Computed values

| Formula | Symmetry | Case | Theory | Remark | Result |
|---|---|---|---|---|---|
| ordered Cs0.5K0.5AlPb | P4mm, #99 | lattice fixed to that of CsKIn2Pb2 | DFT-r2SCAN | - | calculated electronic band gap 0.00 eV |
| GeSiC | I-4m2, #119 | - | DFT-HSE06 | doubtful | calculated minimum direct band gap 0.523 eV |
| MgIn3 | Pm-3m, #221 | - | DFT-PBEsol | - | K0 45 GPa |
| ordered Ba0.5Sr0.5Bi2O6 | C2/m, #12 | -1.6% biaxial strain parallel to (001) | DFT-r2SCAN | - | length of lattice vector a 12.26 Å; lattice parameter b 9.558 Å; lattice parameter c 5.670 Å; calculated density 6.968 g/cc; average distance from each atom to its closest neighbor 2.162 Å; shortest Bi–X distance (X in the first shell) 2.095 Å |